Calculated properties

r²SCAN gives the (201) face of Nb4NiSi (No. 124) (no spin) a surface energy γ of 2.69 J m⁻².
r²SCAN predicts that the (02-21) face of U2ScNi9 (No. 160) has a surface energy γ of 2.02 J m⁻².
r²SCAN predicts that the (110) face of Nb2TcOs (No. 225) has a surface energy γ of 2.47 J m⁻².
r²SCAN predicts that the (10-11) face of ZrBi (No. 194) has a surface energy γ of 0.80 J m⁻².